Computed values

Co₂Ga₃ (P3̄m1) was studied in SevenNet-l3i5 (machine-learned potential), where its incompressibility equals 141 GPa.
Within LDA, Pd2AgAu (P2/m) is found to have an incompressibility of 196 GPa.